r2SCAN+U predicts that nickel rhodite (NiRh2O4) in #74 has a density of 7.09 g/cm³.
DFT-r2SCAN gives CaTi5Ag in C2/m a density of 4.59 g/cm³, an energy above competing phases of 63 meV/atom, a cohesive energy of 4.08 eV/atom and a states at Fermi level of 0.65 per eV per atom.